First-principles data

When niobium disulphide (space group #12) is calculated with DFT-LDA, the density of states within about 0.4 eV of the Fermi level is 0.532 states/eV per atom and the highest zone-centre vibration of the computed cell is 410.5 cm⁻¹.

When LaCd (space group #166) is calculated with SCAN, the density of states within about 0.4 eV of the Fermi level is 1.037 states/eV per atom.

When Pd2CuIn (space group #139) is calculated with GGA-PBEsol, the density of states within about 0.4 eV of the Fermi level is 0.267 states/eV per atom.

When ZrNbGa4 (space group #216) is calculated with r²SCAN, the density of states within about 0.4 eV of the Fermi level is 0.339 states/eV per atom and the highest zone-centre vibration of the computed cell is 318.0 cm⁻¹.

When FePt (space group Pmma) is calculated with OFR2, the density of states within about 0.4 eV of the Fermi level is 0.787 states/eV per atom and the largest spin moment on one atom is 2.967 μB. In experiments on FePt (chemically ordered), the ordered moment is 2.8 μB (for Fe, neutron diffraction).

We ran r²SCAN on Ca4Ru3IrGa2Si2 (space group #42) and found that its density of states within about 0.4 eV of the Fermi level is 0.466 states/eV per atom, its highest zone-centre vibration of the computed cell is 382.2 cm⁻¹ and its energy of mixing from Ca2Ir2GaSi and Ca2Ru2GaSi in the P4mm structure is -12.37 meV/atom.

When Y3Ag2AuCu3In3 (space group #44) is calculated with HSE, the density of states within about 0.4 eV of the Fermi level is 0.289 states/eV per atom and the energy of mixing from YAgCuIn and YAuCuIn in the F-43m structure is -0.263 meV/atom.

We ran HSE on ZnInAl (space group P4/nmm) (remark: doubtful) and found that its density of states within about 0.4 eV of the Fermi level is 0.290 states/eV per atom.

When V5Ru3 (space group #65) is calculated with r²SCAN, the density of states within about 0.4 eV of the Fermi level is 0.878 states/eV per atom.

We ran vdW-DF2 on HfVN2 (space group #174) and found that its density of states within about 0.4 eV of the Fermi level is 0.720 states/eV per atom.

We ran BEEF-vdW on In2BiSb (space group #99) and found that its density of states within about 0.4 eV of the Fermi level is 0.402 states/eV per atom and its energy of mixing from InBi and InSb in the P4/nmm structure is 2.516 meV/atom.

We ran rVV10 on OsHI6 (space group #12) (P = 2 GPa) and found that its density of states within about 0.4 eV of the Fermi level is 0.929 states/eV per atom and its highest zone-centre vibration of the computed cell is 888.8 cm⁻¹.